First-principles data

r2SCAN run on Mo3 Si1 [Pm-3n], Bi impurity, Δμ_i ≤ 0 and vacancy E_f ≥ 0 as the only bounds on the rich limits, no limits from other compounds (remark: this method missed its lab check; this route is in doubt) finished: equilibrium activation energy of diffusion by Mo vacancies, from its most stable site (Mo-rich) = 6.53 eV, equilibrium activation energy of diffusion by Mo vacancies, from its most stable site (Si-rich) = 4.33 eV